Calculated properties

We ran HISS on the As(O) defect in monoclinic HfO₂ (O site type: 3 × Hf at mean 2.08 Å, spin polarization 1 μB at q = 0 and 0 μB at q = -1) (remark: one charge is never the lowest (negative U); such values missed their lab check) and found that its emission width at 0 K (electron capture at charge 0) is 0.51 eV.
When the Be(C) defect in 4H-SiC (k configuration on the C sublattice, M(q = +3) = 1 μ_B, M(q = +2) = 0 μ_B) is calculated with HSE (remark: it has rearranged away from the named sites; such values missed their lab check), the emission width at 0 K (electron capture at charge +3) is 0.41 eV.